Computed values

Compound; Symmetry; System; Method; Remark; Result
Cu; -; Pt–vacancy pair (Pt_Cu–V_Cu), lowest-energy state along the hop path; RPBE; the same calculation in PBEsol missed its lab check; V_rel 0.0 Å³
Si; -; Mg interstitial (Mgᵢ), most stable geometry for each charge state; r2SCAN meta-GGA; -; "Ω_rel for q = +1 with EF at the valence-band maximum 12.3 Å³; trace of the relaxation volume tensor for q = +1, EF at the CBM 9.4 Å³; rate of change of the formation energy with equibiaxial tensile strain in (001), charge +1, Fermi level at the top of the valence band -94 meV/%; formation energy strain slope, uniaxial tension ∥ [110], q = +1, EF − E_VBM = 0 -44 meV/%"
α-Al₂O₃; -; C–H defect pair (C_O–Hᵢ), most stable geometry for each charge state; HSE06 hybrid DFT; not checked against measurements; "Ω_rel for q = +1 with EF at the valence-band maximum 7.3 Å³; trace of the relaxation volume tensor for q = +1, EF at the CBM 15.5 Å³; rate of change of the formation energy with equibiaxial tensile strain in (001), charge +1, Fermi level at the top of the valence band -125 meV/%; rate of change of the formation energy with uniaxial-stress tensile strain along [100], q = +1, Fermi energy at the valence band edge, lowest value over orientations -67 meV/%; formation energy change per unit tensile strain under [100] uniaxial stress, highest value over orientations, q = +1, EF at the valence band maximum -24 meV/%"
zinc-blende SiGe; F-43m; Ag on Si's site, an ordered alloy, in its lowest form at each charge; DD-r2SCAN; "the spin is unsure; not checked against measurements"; "Ω_rel for q = -1 with EF at the valence-band maximum 7.0 Å³; trace of the relaxation volume tensor for q = -1, EF at the CBM 9.6 Å³; minimum dE_f/dε over defect orientations for biaxial tensile strain in the (001) plane, q = -1, EF at the VBM -86 meV/%; maximum dE_f/dε over defect orientations for biaxial tensile strain in the (001) plane, q = -1, EF at the VBM -31 meV/%; rate of change of the formation energy with uniaxial-stress tensile strain along [110], q = -1, Fermi energy at the valence band edge, lowest value over orientations -86 meV/%; formation energy change per unit tensile strain under [110] uniaxial stress, highest value over orientations, q = -1, EF at the valence band maximum 3 meV/%"
cubic CoSi; P2₁3; substitutional Pt impurity at the Si site (Pt_Si); r2SCAN meta-GGA; it's magnetic in only some functionals; "Ω_rel (supercell size: 216 sites) 9.1 Å³; nearest defect atom–Co distance 2.51 angstrom; Bader charge of the Pt defect atom -0.94 e"
α-quartz O₂Si; P3₂21; F–F defect pair (F_O–Fᵢ), most stable geometry for each charge state; r2SCAN meta-GGA; "the pair may not be bound; not checked against measurements"; "Ω_rel for q = -2 with EF at the valence-band maximum 21.2 Å³; trace of the relaxation volume tensor for q = -2, EF at the CBM -8.6 Å³; rate of change of the formation energy with equibiaxial tensile strain in (001), charge -2, Fermi level at the top of the valence band -101 meV/%; rate of change of the formation energy with uniaxial-stress tensile strain along [100], q = -2, Fermi energy at the valence band edge, lowest value over orientations -45 meV/%; formation energy change per unit tensile strain under [100] uniaxial stress, highest value over orientations, q = -2, EF at the valence band maximum -37 meV/%"
bixbyite In2O3; Ia-3; N on O's site, in its lowest form at each charge; DD-r2SCAN; not checked against measurements; "Ω_rel for q = -1 with EF at the valence-band maximum 3.3 Å³; trace of the relaxation volume tensor for q = -1, EF at the CBM -2.4 Å³; minimum dE_f/dε over defect orientations for biaxial tensile strain in the (001) plane, q = -1, EF at the VBM -40 meV/%; maximum dE_f/dε over defect orientations for biaxial tensile strain in the (001) plane, q = -1, EF at the VBM -35 meV/%; rate of change of the formation energy with uniaxial-stress tensile strain along [110], q = -1, Fermi energy at the valence band edge, lowest value over orientations -17 meV/%; formation energy change per unit tensile strain under [110] uniaxial stress, highest value over orientations, q = -1, EF at the valence band maximum -10 meV/%"
4H-SiC; P63mc; interstitial C, in its lowest form at each charge; DD-r2SCAN; "the spin is unsure; not checked against measurements"; "relaxation volume of the defect with charge 0 13.2 Å³; rate of change of formation energy with (001) in-plane biaxial tensile strain at charge 0 -372 meV/%; minimum ∂E_form/∂ε over orientations, uniaxial tension along [100] with lateral relaxation, charge state 0 -201 meV/%; rate of change of the formation energy with uniaxial-stress tensile strain along [100], q = 0, highest value over orientations -43 meV/%"
cubic C; Fd3̄m; substitutional Al (Al_C), most stable geometry for each charge state; DD-r2SCAN; -; "relaxation volume of the defect with charge 0 10.1 Å³; rate of change of formation energy with (001) in-plane biaxial tensile strain at charge 0 -528 meV/%; minimum ∂E_form/∂ε over orientations, uniaxial tension along [110] with lateral relaxation, charge state 0 -291 meV/%; rate of change of the formation energy with uniaxial-stress tensile strain along [110], q = 0, highest value over orientations -232 meV/%"
zinc-blende GaAs; F-43m; Cu on Ga's site, in its lowest form at each charge; DD-r2SCAN; -; "relaxation volume of the defect with charge 0 -5.0 Å³; rate of change of formation energy with (001) in-plane biaxial tensile strain at charge 0 27 meV/%; minimum ∂E_form/∂ε over orientations, uniaxial tension along [110] with lateral relaxation, charge state 0 2 meV/%; rate of change of the formation energy with uniaxial-stress tensile strain along [110], q = 0, highest value over orientations 24 meV/%"
beta-Ga₂O₃; C2/m; substitutional Ag impurity at the Ga site (Ag_Ga), most stable geometry for each charge state; HSE06 hybrid DFT; not checked against measurements; relaxation volume of the defect with charge 0 7.0 Å³
rutile O₂Sn; -; substitutional F impurity at the O site (F_O), most stable geometry for each charge state; HSE06 hybrid DFT; not checked against measurements; "Ω_rel for q = +1 with EF at the valence-band maximum 0.8 Å³; trace of the relaxation volume tensor for q = +1, EF at the CBM 9.6 Å³; rate of change of the formation energy with equibiaxial tensile strain in (001), charge +1, Fermi level at the top of the valence band 1 meV/%; formation energy strain slope, uniaxial tension ∥ [100], q = +1, EF − E_VBM = 0 0 meV/%"
polar orthorhombic HfO₂; Pca2₁; Sn interstitial (Snᵢ), lowest-energy state along the hop path; r2SCAN meta-GGA; "depends on the cell's size; not checked against measurements"; "Ω_rel for q = +4 with EF at the valence-band maximum 30.6 Å³; trace of the relaxation volume tensor for q = +4, EF at the CBM 37.7 Å³"
monoclinic GaInO₄Zn; P2/m; Li–Sn defect pair (Li_Zn–Sn_In), cations ordered, energetically most favourable configuration at each charge; HSEsol; "the pair may not be bound; not checked against measurements"; "Ω_rel for q = +2 with EF at the valence-band maximum 3.2 Å³; trace of the relaxation volume tensor for q = +2, EF at the CBM 10.5 Å³"
wurtzite GaN; P63mc; Li on Ga's site next to interstitial F, in its lowest form at each charge; r2SCAN meta-GGA; "the pair may not be bound; not checked against measurements"; "Ω_rel for q = -3 with EF at the valence-band maximum 11.5 Å³; trace of the relaxation volume tensor for q = -3, EF at the CBM -5.6 Å³; rate of change of the formation energy with equibiaxial tensile strain in (001), charge -3, Fermi level at the top of the valence band -126 meV/%; rate of change of the formation energy with uniaxial-stress tensile strain along [100], q = -3, Fermi energy at the valence band edge, lowest value over orientations -50 meV/%; formation energy change per unit tensile strain under [100] uniaxial stress, highest value over orientations, q = -3, EF at the valence band maximum -39 meV/%"
L12 Al3Sc; Pm-3m; Rh on Al's site; RPBE; not checked against measurements; "V_rel -2.9 Å³; biaxial strain coefficient of the defect formation energy ((001) plane, tensile positive), lowest value over all orientations 2 meV/%; (dE_f/dε_∥)_max over orientations, (001) biaxial strain, tension positive 35 meV/%; strain derivative of the defect formation energy for uniaxial stress along [100] (tensile strain positive), minimum over defect orientations 1 meV/%; highest slope of formation energy vs. tensile strain among defect orientations, uniaxial stress along [100] 28 meV/%"
Si2N2O; Cmc21; O on N's site next to a vacancy of N, in its lowest form at each charge; r2SCAN meta-GGA; not checked against measurements; "Ω_rel for q = -1 with EF at the valence-band maximum 4.7 Å³; trace of the relaxation volume tensor for q = -1, EF at the CBM -6.0 Å³"
wurtzite AlN; P63mc; In on Al's site, in its lowest form at each charge; HSE06 hybrid DFT; not checked against measurements; "relaxation volume of the defect with charge 0 8.8 Å³; rate of change of formation energy with (001) in-plane biaxial tensile strain at charge 0 -163 meV/%; ∂E_form/∂ε for [100] uniaxial loading with free lateral relaxation, tensile strain positive, charge 0 -58 meV/%"
cubic AsB; -; F interstitial (Fᵢ), lowest-energy state along the hop path; GGA-PBEsol; "a rival form or path lies close; not checked against measurements"; "Ω_rel for q = -1 with EF at the valence-band maximum 10.4 Å³; trace of the relaxation volume tensor for q = -1, EF at the CBM 11.6 Å³"
Ir; -; Nb–vacancy pair (Nb_Ir–V_Ir), lowest-energy state along the hop path; RPBE; "a rival form or path lies close; the same calculation in PBEsol missed its lab check"; V_rel -2.7 Å³
AlAs; -; antisite As on the Al sublattice (As_Al), most stable geometry for each charge state; HSE06 hybrid DFT; not checked against measurements; "Ω_rel for q = +2 with EF at the valence-band maximum 2.5 Å³; trace of the relaxation volume tensor for q = +2, EF at the CBM -4.4 Å³; rate of change of the formation energy with equibiaxial tensile strain in (001), charge +2, Fermi level at the top of the valence band -12 meV/%; formation energy strain slope, uniaxial tension ∥ [110], q = +2, EF − E_VBM = 0 -6 meV/%"
monoclinic HfO₄Zr; Pc; C–vacancy defect pair (C_O–V_O), chemically ordered alloy, most stable configuration at every charge state; DD-r2SCAN; not checked against measurements; "Ω_rel for q = -2 with EF at the valence-band maximum 6.2 Å³; trace of the relaxation volume tensor for q = -2, EF at the CBM 1.9 Å³; rate of change of the formation energy with equibiaxial tensile strain in (001), charge -2, Fermi level at the top of the valence band -148 meV/%; formation energy strain slope, uniaxial tension ∥ [100], q = -2, EF − E_VBM = 0 9 meV/%"
orthorhombic NiSi; Pnma; Ni vacancy (V_Ni); r2SCAN meta-GGA; -; Ω_rel (supercell size: 96 sites) -4.0 Å³
OZn; -; N–N defect pair (N_O–N_O), most stable geometry for each charge state; HSE06 hybrid DFT; not checked against measurements; "Ω_rel for q = +2 with EF at the valence-band maximum 14.3 Å³; trace of the relaxation volume tensor for q = +2, EF at the CBM 19.5 Å³; rate of change of the formation energy with equibiaxial tensile strain in (001), charge +2, Fermi level at the top of the valence band -168 meV/%; rate of change of the formation energy with uniaxial-stress tensile strain along [100], q = +2, Fermi energy at the valence band edge, lowest value over orientations -50 meV/%; formation energy change per unit tensile strain under [100] uniaxial stress, highest value over orientations, q = +2, EF at the valence band maximum -45 meV/%"